DFT results

Q: What does MACE-MPA-0+D3(BJ) (machine-learned potential) give for In2Ga3AlSb3As3 (Cm)?
A: The volume is 27.4 Å³ per atom.

Task: estimate the PBE+D3(BJ) result for a substitutional Cd impurity at the Ga site (next to 1 Ga and 3 S) in InGa3Se2S2 (P3m1) (1 in 12).
Answer: lattice constant a 3.791 Å, lattice constant c 15.70 Å, mean distance from the doped site to its 4 nearest neighbours 2.532 Å and change in volume per atom 0.645 %

Task: estimate the DFT-PBE result for LaCu2InO4 (C2/m).
Answer: shear modulus (Hill average) 26.08 GPa, Young's modulus (Hill average) 72.24 GPa, Poisson's ratio (Hill average) 0.385, longitudinal speed of sound in a polycrystal 4.971 km/s and transverse speed of sound in a polycrystal 2.151 km/s

Q: What does DFT-PBEsol give for the (11-20) surface of ZrTiN2 (R-3m) (7.8 Å film)?
A: The density of states within about 0.2 eV of the Fermi level is 0.448 states/eV per atom.